Computed values

Calculations on Zn-Si co-doped wurtzite GaN with 4.17% Zn and 4.17% Si on the cation sites (stress-free, one quasi-random Ga44Zn2Si2N48 cell) with DFT-HSE06 (remark: this method missed its lab check) yield a calculated band gap Eg (counting any defect levels) of 3.13 eV.
Calculations on Mo(110) under 1.5% of biaxial compression with DFT-PBEsol yield a WF of 4.78 eV.
Calculations on Al-site Ni (NiAl) in α-alumina (space group No. 167) (charge +1, no free-carrier scattering, 1e20 defects/cm³, averaged over directions) with r2SCAN + T-matrix and Boltzmann transport (remark: this method missed its lab check on dopants that give free carriers; the defect's scattering is probably a little low) yield a κL (300 K, defect IFC perturbation only) of 37.6 W/(m·K).
With r2SCAN on r2SCAN+rVV10 geometries, we obtain for the reaction Si-O + NH3 → Si-NH2 + H-O of one molecule with one Si-O bond in porous organosilicate glass (SiCOH) with two methyl groups to three Si (modelled as Si27C18O45H54) (at one 1.63 Å bond picked as typical, with the attacked Si bonded to 4 O, and the leaving O to 2 Si at an angle of 137° to the bond) (remark: barely checked against measurements; the glass is a bond-switching model; probably about 0.2 eV too low, to judge by coupled cluster on molecules) an ETS (vs. free gas + empty glass) of 1.81 eV and an activation energy Ea from the lowest-energy pre-reaction state at the bond of 1.44 eV.
Calculations on the Mo/MoO3/Mo trilayer of bcc Mo(110) and approximately 4 Å of MoO3 quenched from the melt (mean of 3 small samples, listed from the bottom up, close-packed rows parallel) with r2SCAN + Landauer transport (remark: this method missed its lab check on sharp joins of pure metals; a learned potential made the glass; the film has reacted with the leads) yield a resistance-area product of 3.59 fΩ m².
Calculations on the electron-induced loss of a singly charged chlorine cation from gas-phase ZnCl(OH) leaving neutral Zn(OH) and 2 free electrons with CCSD(T)//ωB97X-D3(BJ) (remark: not checked against measurements) yield a 0 K thermochemical limit for the reaction of 17.46 eV.
Calculations on Si-site Os (OsSi) in beta-silicon nitride (net spin 0 μB at charge 0 and 1 μB at charge -1) with DFT-HSE06 (remark: such energies were too low in their lab check) yield a photon energy of vertical emission on electron capture at charge 0, if radiative of 1.53 eV, a vertical defect-to-conduction-band transition energy, initial charge -1 of 3.16 eV, a vertical emission energy for radiative hole capture at charge state -1 of 2.60 eV and a vertical photoionisation energy for hole release from charge state 0 of 4.24 eV.
With r2SCAN + Boltzmann transport with a constant mean free path, we obtain for YAu2 (space group No. 139) (r2SCAN structure) (remark: this method missed its lab check; the mean Hall coefficient's sign depends on the scattering that is assumed; the bands' parts of the mean Hall coefficient nearly cancel, so unequal scattering could change even its sign) an ordinary Hall coefficient R0 at 295 K in a weak field parallel to a (negative for electron-like carriers) of -1.47 ×10⁻¹⁰ m³/C, an ordinary weak-field Hall coefficient at 295 K with the field along the c axis (negative for electron-like carriers) of 2.89 ×10⁻¹⁰ m³/C and a direction-averaged initial slope dρ_H/dB of the ordinary Hall resistivity at 295 K (negative if electron-like) of -0.016 ×10⁻¹⁰ m³/C.